First-principles data

We ran r2SCAN meta-GGA on BaPd4As3 (space group #123) and found that its real part of the relative permittivity at 633 nm is -9.3 and its imaginary part of the relative permittivity at 633 nm is 13.

When Y4AuZn3 (space group #123) is calculated with r2SCAN meta-GGA, the reflectivity (450 nm) is 45 %, the reflectivity (550 nm) is 47 %, the reflectivity (633 nm) is 50 % and the reflectivity (650 nm) is 51 %.

We ran HSE06+SOC on Cu2ZnGeTe3S (space group #8) and found that its electron effective mass m* is 0.26 m_e.

We ran r2SCAN meta-GGA on Ba2CuAg (space group Amm2) and found that its DOS at the Fermi level is 0.75 per eV per atom.

We ran r2SCAN meta-GGA on NaHF2 (space group Pnnm) and found that its elastic stiffness constant C44 is 8.7 GPa, its elastic stiffness constant C55 is 16.1 GPa and its elastic stiffness constant C66 is 20.5 GPa.

We ran r2SCAN+SOC on BaCaBe2(BO3)2F2 (space group #165) and found that its energy separation of the spin-split valence bands is 0.00 meV, its VB spin-splitting coefficient α is 0.00 eV Å, its energy separation of the spin-split conduction bands is 0.00 meV and its conduction-band spin-splitting coefficient α is 0.00 eV Å.

We ran r2SCAN meta-GGA on Sc4Ru3Ir (space group #139) and found that its V/N is 16 Å³ per atom.

We ran r2SCAN+SOC on TlPbYCl6 (space group P-31c) and found that its energy separation of the spin-split valence bands is 0.00 meV, its VB spin-splitting coefficient α is 0.00 eV Å, its energy separation of the spin-split conduction bands is 0.00 meV and its conduction-band spin-splitting coefficient α is 0.00 eV Å.

When NaYVO4F (space group #12) is calculated with r2SCAN meta-GGA, the electron DOS effective mass is 1.9 m_e, the N_c at 300 K is 6.6e+19 per cm³, the E_CB2 − E_CB1 is 0.32 eV, the hole mass is 9.0 m_e, the m*_DOS,h is 21 m_e and the N_V (300 K) is 2.4e+21 per cm³.

We ran r2SCAN meta-GGA on Fe2As3P (space group Pm) and found that its dE_g/dP is 5.4 meV/GPa, its calculated bandgap volume deformation potential α_V is -0.84 eV, its calculated dE_g^dir/d ln V is -1.31 eV and its bulk modulus is 156 GPa.

When C10H8BrS8 (space group #15) is calculated with r2SCAN+rVV10, the ε_2^inter(3 eV) is 2.1 and the ε_2^inter(5 eV) is 2.6.

When Sr8NiZn2 (space group #12) is calculated with r2SCAN+rVV10, the Ni atomic magnetic moment μ(Ni) is -0.06 Bohr magnetons and the Zn atomic magnetic moment μ(Zn) is 0.05 Bohr magnetons.